According to RPBE, S substituting for Si at the (131) twin boundary in C54 TiSi2 (1.37 solute atoms per nm², with a the shortest axis and c the longest) (remark: not checked against measurements) has an E_seg at the most stable site vs. the same site type in bulk TiSi2 (negative if bound) of -0.27 eV.